Simulation summary

When ScSbSe3 [P21/m] is calculated with HSE06+D3, the volume is 26.6 Å³/atom.
When LaAlO₃ [No. 74] is calculated with DFT-PBEsol, the mean electron effective mass is 0.63 m_e.
When Ga substituting for Si (8-fold site) in V3Ni4Si4 [Immm] (1 in 12) is calculated with DFT-HSE06 (remark: doubtful: it includes the strain energy of another functional's geometry), the substitution energy is -1.31 eV.
We ran DFT-r2SCAN on a (100) film of Ta4Mo (about 11 Å thick ({210} on the underlying cubic axes)) and found that its calculated band gap is 0.00 eV.
We ran r2SCAN+D3(BJ) on AlB3N2P2 [Cm] and found that its mean electron effective mass is 0.77 m_e.
When Pb on the Sr site in Sr₂AuBiO₆ [No. 12] (substitution level 1/10) is calculated with r2SCAN+rVV10, the substitution energy is 4.28 eV.
We ran DFT-r2SCAN on the (101̄1) facet of Au₂SnSb₂ [No. 166] (d_slab = 10.6 Å) and found that its surface energy is 0.67 J/m2.
When ZrTi₃Ge₂ [No. 42] is calculated with rMS-RPBEl, the density of states within about 0.4 eV of the Fermi level is 0.663 states/eV per atom.
We ran HSE06+D3(BJ) on As [Imma] and found that its density of states within about 0.4 eV of the Fermi level is 0.069 states/eV per atom.
We ran r2SCAN+rVV10 on Mo₃WO₁₂ [No. 8] and found that its energy of mixing from MoO3 and WO3 in the P21/m structure is 2.228 meV/atom.
We ran optPBE-vdW on a neutral vacancy on the La sublattice (4-fold site) in La₃SnO₂ [No. 139] (periodic cell with 30 atoms) and found that its density of states within about 0.4 eV of the Fermi level is 0.295 states/eV per atom.
We ran DFT (LDA) on the (100) facet of CaMgP [No. 139] (d_slab = 8.2 Å) and found that its electron affinity is 3.31 eV.
We ran DFT-HSE06 on IrPTe [No. 61] (remark: doubtful: it includes the strain energy of another functional's geometry) and found that its formation energy is -0.67 eV/atom.
When Cu substituting for Mn (next to 7 Al and 5 Mn) in gamma2-Mn5Al8 [R3m] (1 in 10) is calculated with r2SCAN+rVV10, the density of states within about 0.4 eV of the Fermi level is 0.472 states/eV per atom, the spin polarisation near the Fermi level is -24.92 %, the net spin moment of the cell is 24.79 μB and the largest spin moment on one atom is 3.389 μB.
We ran SevenNet-0 (machine-learned potential) on the (100) facet of Hf₂TiIrO₈ [No. 35] (d_slab = 10.0 Å) and found that its surface energy is 0.77 J/m2.
When Y₂NiF₈ [No. 12] is calculated with HSE03, the net magnetic moment is 0.18 μB/atom.
When a neutral Pb vacancy (site 1 of 2) in Pb6S5Te [C2/m] (36-atom cell, from the pure elements) is calculated with r2SCAN+rVV10+SOC (remark: doubtful: it includes the strain energy of another functional's geometry), the formation energy is 2.23 eV.
When the (101̄0) facet of Fe₃Al₂Si [No. 194] (d_slab = 12.4 Å) is calculated with r2SCAN+rVV10, the density of states within about 0.2 eV of the Fermi level is 0.440 states/eV per atom, the spin polarisation near the Fermi level is -23.36 % and the largest spin moment on one atom is 2.568 μB.
When the (110) facet of Ca₂AuGa [No. 123] (d_slab = 10.1 Å) is calculated with HISS+SOC, the work function is 2.96 eV.
We ran mBEEF on a film with its surfaces parallel to the (100) planes of MgScHf (t ≈ 8 Å, outermost Mg atoms replaced with In) and found that its density of states within about 0.2 eV of the Fermi level is 1.096 states/eV per atom.
When the (001) facet of Mg₂CuAs₂O₈ [No. 2] (d_slab = 18.6 Å) is calculated with HISS, the calculated band gap is 5.15 eV.
We ran PBEsol+DMFT on Ta2WMo5N8 [P3m1] and found that its largest lasting moment of a d shell in the paramagnet is 0.102 μB and its largest instantaneous moment of a d shell is 1.676 μB.
When a neutral vacancy on the In sublattice (site 1 of 2) in In₂Al₄N₅As [No. 156] (periodic cell with 48 atoms) is calculated with r2SCAN+D4 (remark: doubtful: the moment doesn't fit the electron count, so bands are partly filled on this k-mesh), the net spin moment of the cell is 1.25 μB and the largest spin moment on one atom is 0.356 μB.
When Pd₃Cu₃Au₂ [No. 65] is calculated with DFT-HSE06 (remark: doubtful: it includes the strain energy of another functional's geometry), the energy of mixing from Pd3Cu5 and Pd3Au5 in the Cmmm structure is -21.04 meV/atom.